Calculated properties

compound & symmetry & method & remark & lowest zone-center optical phonon frequency (negative if imaginary) [cm^-1] \\
\hline
NbVB$_{2}$ & Amm2, #38 & MACE-MPA-0 (machine-learned potential) & - & 216.5 \\
Heusler Ru$_{2}$MnGa & - & PBEsol & not the ground state & 227.9 \\